W2NbS5Te (No. 8), -1.5% biaxial strain in the (010) plane; r²SCAN+rVV10; density of states within about 0.2 eV of the Fermi level 0.340 states/eV per atom